Computed values

O6Pb2SSe in Pm, no. 6 by r2SCAN+rVV10 (remark: doubtful: it includes the strain energy of another functional's geometry) -> E_mix (ref. PbSO3 and PbSeO3, both P21/m) -0.047 meV atom⁻¹